First-principles data

Q: What does PBEsol give for Ba$_{4}$PbAt$_{4}$(001) surface (space group C2/m) (10.6 Å film)?
A: The E$_{surf}$ is 0.10 J/m^2.

Q: What does GLLB-SC give for PdPtSn$_{2}$S$_{8}$ (space group P-1)?
A: The calculated energy gap is 0.95 eV.

Q: What does vdW-DF-cx give for RhAsTe(001) surface (space group P2$_{1}$3) (6.2 Å film) (remark: doubtful: it includes the strain energy of another functional's geometry)?
A: The E$_{surf}$ is 1.17 J/m^2.

Task: estimate the r²SCAN+D3(BJ) result for Al$_{2}$Si$_{2}$O$_{7}$(010) surface (space group C2/m) (12.2 Å film).
Answer: calculated direct gap E$_{g}$,dir 5.515 eV

Q: What does HSE12s+SOC give for AgSbS(100) surface (space group Pnma) (18.5 Å film)?
A: The ionization potential (IP) is 5.11 eV.

Task: estimate the r²SCAN result for Pd$_{i}^{×}$ in PtPd$_{3}$Te$_{8}$ (space group C2/m) (36-atom cell).
Answer: DOS near E$_{F}$ (about ±0.4 eV) 0.446 states/eV per atom

Task: estimate the PET-OMat-S (machine-learned potential) result for Ru$_{2}$PdNiSiGe$_{3}$ (space group Cm).
Answer: modulus of rigidity (Hill average) 64.40 GPa, aggregate Young's modulus Y (VRH) 169.6 GPa, highest phonon frequency at q = 0 for the cell used in the calculation 366.5 cm-1, energy relative to the composition-weighted average of Ru$_{2}$PdNiGe$_{4}$ and Ru$_{2}$PdNiSi$_{4}$ in their Pm forms 7.358 meV per atom, ν (Hill average) 0.317 and speed of sound (longitudinal, polycrystalline) 5.273 km s⁻¹

Task: estimate the r²SCAN result for CoNi$_{2}$Au$_{3}$Sn$_{6}$(100) surface (space group C2/m) (19.0 Å film).
Answer: electron work function 4.65 eV

Task: estimate the HSE06 result for Cs$_{2}$SnSb$_{2}$ (space group C2/c).
Answer: lattice parameter a 11.10 Å, b 15.64 Å and unit-cell parameter c 7.536 Å

Q: What does PET-OMat-S (machine-learned potential) give for PtPdV$_{6}$Si$_{3}$Ge (space group Pm)?
A: The incompressibility is 173 GPa.

Q: What does r²SCAN give for the (110) surface of TiMn2Al (space group Fm-3m) (4.2 Å film) (remark: doubtful)?
A: The electron work function is 4.04 eV.

Q: What does r²SCAN give for Ta$_{Mo}^{×}$ (site 5 of 5) in TaWMo$_{14}$ (space group P4/mmm) (32-atom cell)?
A: The DOS near E$_{F}$ (about ±0.4 eV) is 0.511 states/eV per atom.